Simulation summary

- LaO (lanthanum monoxide) [Fm-3m]: r2SCAN density of states within about 0.2 eV of the Fermi level 0.490 states/eV per atom, mean Fermi velocity 7.216 10⁵ m/s, shear modulus (Hill average) 68.22 GPa, Young's modulus (Hill average) 175.2 GPa, elastic constant C11 265.9 GPa, elastic constant C12 69.89 GPa
- C4NbWZr2 [C2/m]: r2SCAN density of states within about 0.2 eV of the Fermi level 0.322 states/eV per atom
- Ge3PtSe3Te [P4/mmm], -2% uniaxial strain along [110]: LDA (remark: doubtful) density of states within about 0.2 eV of the Fermi level 0.256 states/eV per atom
- NbTe4W, ultrathin sheet, +2% biaxial strain in its plane: LDA density of states within about 0.2 eV of the Fermi level 0.534 states/eV per atom
- SiC (silicon carbide) [Pmma], at 8 GPa: r2SCAN+D4 density of states within about 0.2 eV of the Fermi level 0.275 states/eV per atom, mean Fermi velocity 6.450 10⁵ m/s
- CrNTi [P3m1]: WC (remark: doubtful: the average over energy may be far from the value at the Fermi level itself, and can even change the other way) density of states within about 0.2 eV of the Fermi level 0.456 states/eV per atom
- dhcp cobalt [P6_3/mmc]: MS2 density of states within about 0.2 eV of the Fermi level 0.527 states/eV per atom, mean Fermi velocity 4.567 10⁵ m/s, spin polarisation near the Fermi level -43.59 %, largest spin moment on one atom 1.835 μB [experiment: Co (phase not stated): ordered moment 1.71 μB (for Co, spin moment, 3d plus 4s, neutron diffraction)]
- CNTaV [R3m], on the lattice of TaNbCN: WC density of states within about 0.2 eV of the Fermi level 0.505 states/eV per atom, mean Fermi velocity 4.068 10⁵ m/s
- S2SnZr [R-3m], at 2 GPa: LDA (VWN) density of states within about 0.2 eV of the Fermi level 0.556 states/eV per atom, mean Fermi velocity 5.468 10⁵ m/s
- GaNi3SbZn3 [Amm2], +2.4% biaxial strain in the (001) plane, other dimensions held: LAK density of states within about 0.2 eV of the Fermi level 0.395 states/eV per atom
- Ca2NbO6Ti [P4/mmm]: PBE density of states within about 0.2 eV of the Fermi level 0.207 states/eV per atom
- Cl2MnS4Sc2 [I4/mmm]: PBE density of states within about 0.2 eV of the Fermi level 0.547 states/eV per atom, spin polarisation near the Fermi level 93.03 %, largest spin moment on one atom 3.349 μB
- AsB2N [R3m]: GFN1-xTB (tight binding) density of states within about 0.2 eV of the Fermi level 0.029 states/eV per atom
- ScTi6Nb [P-6m2], +1.5% shear strain between [1-100] and [0001]: PBE density of states within about 0.2 eV of the Fermi level 1.118 states/eV per atom
- BaPbRu2O6 [Imm2]: SCAN density of states within about 0.2 eV of the Fermi level 0.246 states/eV per atom, spin polarisation near the Fermi level -98.53 %, largest spin moment on one atom 1.352 μB
- Cu (copper) [Fm-3m]: PBE density of states within about 0.2 eV of the Fermi level 0.294 states/eV per atom, mean Fermi velocity 11.24 10⁵ m/s
- ordered VSe0.5Te1.5 [P3m1], on the lattice of Mo2SeTe3: LDA density of states within about 0.2 eV of the Fermi level 0.553 states/eV per atom, spin polarisation near the Fermi level -24.76 %, largest spin moment on one atom 0.872 μB
- corundum-type V2O3 [R-3c], +2% uniaxial strain along [1-100]: vdW-DF-cx density of states within about 0.2 eV of the Fermi level 0.974 states/eV per atom, largest spin moment on one atom 1.240 μB [experiment: unstrained V2O3 (R-3c): ordered moment 1.2 μB (for V)]
- CGe3Si3Sn [Cm], -0.75% biaxial strain in the (010) plane: LDA density of states within about 0.2 eV of the Fermi level 0.177 states/eV per atom
- ordered TaAs0.5P0.5 [Imm2], +1.6% biaxial strain in the (100) plane: PBE (remark: doubtful: the k-mesh, or the interpolation on it, may be too coarse) density of states within about 0.2 eV of the Fermi level 0.134 states/eV per atom
- YNi2B2C (yttrium nickel borocarbide) [I4/mmm], at 9 GPa: r2SCAN density of states within about 0.2 eV of the Fermi level 0.436 states/eV per atom
- NiO (nickel(II) oxide), ultrathin sheet, on the lattice of SnO: LDA density of states within about 0.2 eV of the Fermi level 1.031 states/eV per atom, spin polarisation near the Fermi level 23.27 %, largest spin moment on one atom 0.121 μB
- NiCdGa4Bi4 [C222], at 4.5 GPa: PBE density of states within about 0.2 eV of the Fermi level 0.506 states/eV per atom
- Li2Pt [P6_3/mmc]: WC density of states within about 0.2 eV of the Fermi level 0.138 states/eV per atom
- NaNiTe2 [C2/c]: LAK density of states within about 0.2 eV of the Fermi level 0.340 states/eV per atom, spin polarisation near the Fermi level -25.82 %, largest spin moment on one atom 0.597 μB
- cubic Laves phase MgZn2, -3% biaxial strain in the (001) plane, other dimensions held: PBE density of states within about 0.2 eV of the Fermi level 0.223 states/eV per atom, mean in-plane stress, positive in tension -6.699 GPa
- GeIn2S [R3m]: PBE density of states within about 0.2 eV of the Fermi level 0.224 states/eV per atom, mean Fermi velocity 3.739 10⁵ m/s
- Mo2Pt6W [C2/m], -0.8% uniaxial strain along [001]: SCAN density of states within about 0.2 eV of the Fermi level 0.518 states/eV per atom
- PtTe [R-3m], +1% biaxial strain in the (0001) plane: LDA density of states within about 0.2 eV of the Fermi level 0.496 states/eV per atom, mean Fermi velocity 7.797 10⁵ m/s, energy relative to the unstrained cell 2.125 meV/atom, mean in-plane stress, positive in tension 1.533 GPa
- BaSb2 [P6/mmm]: PBEsol density of states within about 0.2 eV of the Fermi level 0.561 states/eV per atom, mean Fermi velocity 5.224 10⁵ m/s
- FeNi2 [Cmmm]: LAK density of states within about 0.2 eV of the Fermi level 0.655 states/eV per atom, spin polarisation near the Fermi level -63.54 %, largest spin moment on one atom 3.148 μB
- Ag2F (silver subfluoride) [P-3m1]: LDA density of states within about 0.2 eV of the Fermi level 0.120 states/eV per atom